Within GGA-PBEsol, adsorbed atomic Br on the (111) surface of cubic Cu (copper) (Fm-3m) (unreconstructed vicinal (557), A-type steps, 12.4 Å terraces, one Br per 7.6 Å of step, Br in an hcp site at the step, bound to 2 terrace and 1 step-foot Cu atoms) is found to have a vertical distance above the unrelaxed step edge of 0.00 Å, a lateral position relative to the bulk-terminated step edge (lower-terrace side positive) of 2.96 Å and a closest Br-Cu contact of 2.52 Å. Within GGA-PBEsol, the solute Al on the (110) surface of cubic W (tungsten) (Im-3m) (Al atom adsorbed at the step, Al–Al spacing 8.2 Å along it, steps running along [1-11] between 11.6 Å terraces on non-reconstructed vicinal (5 4 -1)) is found to have a vertical distance above the unrelaxed step edge of -0.18 Å, a lateral position relative to the bulk-terminated step edge (lower-terrace side positive) of 2.45 Å and a closest Al-W contact of 2.61 Å.